First-principles data

At the r²SCAN+rVV10//rev-vdW-DF2 level, the reaction MoHCp2* → MoCp2* + H* on Mo/Si-terminated tetragonal MoSi2(110) (remark: the same calculation in rev-vdW-DF2 missed its lab check) shows an activation energy from the adsorbed reactant of 0.63 eV.

According to r²SCAN+rVV10//rev-vdW-DF2, the reaction MoCp(CO)(NO)* → MoCp(CO)* + NO* on Mo(321) (remark: the same calculation in rev-vdW-DF2 missed its lab check; the barrier may be far too high, as the path may not begin at the reactant's lowest pose) has an activation energy from the adsorbed reactant of 0.72 eV.

According to rev-vdW-DF2, the reaction Ru(C2H5)Cl(CO)3* → RuCl(CO)3* + C2H5* on Al-terminated RuAl(100) (remark: this method missed its lab check) has an activation energy from the adsorbed reactant of 0.65 eV.

At the r²SCAN+rVV10//rev-vdW-DF2 level, *CH3C(C)C(CH2)(CH3)O → *CH3C(C)C(CH)(CH3)O + *H over Ru(0001) (remark: the same calculation in rev-vdW-DF2 missed its lab check) shows an activation energy from the adsorbed reactant of 0.63 eV.

At the r²SCAN+rVV10//rev-vdW-DF2 level, the fragmentation of cyclo[CH(SiH2)CHCHCHCH] into cyclopentadienyl and SiH2 (all species adsorbed) on the (021) plane of C49-TiSi2 (Si termination, axes ordered a < c < b) (remark: the same calculation in rev-vdW-DF2 missed its lab check) shows an activation energy from the adsorbed reactant of 0.82 eV.

At the optB88-vdW//rev-vdW-DF2 level, the reaction chd* → cyclo[CCHCH2CH2CHCH]* + H* on Co(0001) (chd: 1,3-cyclohexadiene) (remark: the same calculation in rev-vdW-DF2 missed its lab check) shows an activation energy from the adsorbed reactant of 0.69 eV and an apparent activation energy relative to the gas-phase reactant of -0.92 eV.

At the rev-vdW-DF2 level, the reaction AlClI* → AlI* + Cl* on Al/Ni-terminated NiAl(110) (remark: this method missed its lab check) shows an activation energy from the adsorbed reactant of 0.49 eV.

According to rev-vdW-DF2, the elementary step CH3C(O)2CHC(CH3)O* + * → CH3C(CH)O* + CH3C(O)O* on Rh(111) (remark: this method missed its lab check) has an activation energy from the adsorbed reactant of 0.19 eV.

At the r²SCAN+rVV10//rev-vdW-DF2 level, *CH3N(C)CH2CN(CH2)CH3 → *CH3N(C)CH2CN(CH)CH3 + *H over Ni(111) (remark: the same calculation in rev-vdW-DF2 missed its lab check) shows an activation energy from the adsorbed reactant of 0.54 eV.

At the r²SCAN+rVV10//rev-vdW-DF2 level, cyclo[CH(SiI3)CHCHCHCH]* → cyclo[CH(SiI2)CHCHCHCH]* + I* on CsCl-type RuSi(110) with mixed Ru/Si termination (remark: the same calculation in rev-vdW-DF2 missed its lab check) shows an activation energy from the adsorbed reactant of 0.22 eV and an apparent activation energy relative to the gas-phase reactant of -1.49 eV.

According to rev-vdW-DF2, the reaction Ni(CH3N(CH3)CH2C(CH3)O)(dmap)* → Ni(dmap)* + CH3N(CH3)CH2C(CH3)O* on Ni-terminated δ-Ni2Si(100) (axes b < a < c) (dmap: 1-dimethylamino-2-propoxide) (remark: this method missed its lab check; the surface itself rearranges; the barrier may be too low, as DFT didn't follow the whole path; the barrier may be far too high, as the path may not begin at the reactant's lowest pose) has an activation energy from the adsorbed reactant of 0.57 eV.

At the rev-vdW-DF2 level, splitting of chemisorbed CH3OH into adsorbed CH3O and a hydrogen adatom on Si-terminated NiSi2(111) (remark: this method missed its lab check) shows an activation energy from the adsorbed reactant of 0.42 eV and an apparent activation energy relative to the gas-phase reactant of -0.06 eV.

According to r²SCAN+rVV10//rev-vdW-DF2, the reaction CH3C(C)(CH3)NH2* → CH3C(C)CH3* + NH2* on Ir(111) (remark: the same calculation in rev-vdW-DF2 missed its lab check) has an activation energy from the adsorbed reactant of 1.09 eV.

According to r²SCAN+rVV10//rev-vdW-DF2, bond scission in adsorbed AlH(N(CH3)3) giving the adsorbates Al(N(CH3)3) and H on Al3Sc(111) with mixed Al/Sc termination (remark: the same calculation in rev-vdW-DF2 missed its lab check) has an activation energy from the adsorbed reactant of 0.19 eV.

According to rev-vdW-DF2, CN_ad → Cad + N_ad on Co/Si-terminated CoSi(100) (remark: this method missed its lab check) has an activation energy from the adsorbed reactant of 2.27 eV.

At the r²SCAN+rVV10//rev-vdW-DF2 level, *SiCl3I → *SiCl3 + *I on the Ni/Si-terminated NiSi(111) facet (remark: the same calculation in rev-vdW-DF2 missed its lab check) shows an activation energy from the adsorbed reactant of 0.47 eV and an apparent activation energy relative to the gas-phase reactant of -0.14 eV.

At the optB88-vdW//rev-vdW-DF2 level, *CH3C(CH)NC(CH3)(O)NC(CH2)CH2 → *CH3C(CH)NC(CH3)NC(CH2)CH2 + *O over Cu(111) (remark: the same calculation in rev-vdW-DF2 missed its lab check) shows an activation energy from the adsorbed reactant of 0.31 eV.

According to rev-vdW-DF2, the dissociation of adsorbed CH2NH2 to adsorbed CH2 and NH2 on Si-terminated HfSi(210) (lattice constants b < c < a) (remark: this method missed its lab check) has an activation energy from the adsorbed reactant of 0.98 eV.

According to RPBE//rev-vdW-DF2, the surface reaction Al(N(CH3)2)Cl(ads) → AlCl(ads) + N(CH3)2(ads) on Al-terminated γ-TiAl(110) has an activation energy from the adsorbed reactant of 0.85 eV.

According to optB88-vdW//rev-vdW-DF2, the reaction Al(CH3)* → Al* + CH3* on Al/Ir-terminated IrAl(110) (remark: the same calculation in rev-vdW-DF2 missed its lab check; the barrier may be too low, as DFT didn't follow the whole path) has an activation energy from the adsorbed reactant of 1.64 eV.

According to rev-vdW-DF2, the reaction Ti(NH2)CpCl3* → TiCpCl3* + NH2* on N/Ti-terminated TiN(100) (remark: this method missed its lab check) has an activation energy from the adsorbed reactant of 1.38 eV.

At the r²SCAN+rVV10//rev-vdW-DF2 level, the reaction CH3OH* → CH3O* + H* on Mo/N-terminated β-Mo2N(001) (remark: the same calculation in rev-vdW-DF2 missed its lab check) shows an activation energy from the adsorbed reactant of 0.55 eV and an apparent activation energy relative to the gas-phase reactant of -0.54 eV.

At the optB88-vdW//rev-vdW-DF2 level, the elementary step cyclo[CH(SiH)CHCHCHCH]* → cyclo[CH(Si)CHCHCHCH]* + H* on the Co/Si-terminated CoSi2(110) surface (remark: the same calculation in rev-vdW-DF2 missed its lab check; the saddle has no imaginary mode on a rigid slab) shows an activation energy from the adsorbed reactant of 0.51 eV.

According to RPBE//rev-vdW-DF2, splitting of chemisorbed CH3CH2CH3 into adsorbed CH3CH2CH2 and a hydrogen adatom on Al-terminated Al3Ti(110) (remark: the reactant is unbound in this method, so this means little) has an activation energy from the adsorbed reactant of 1.90 eV.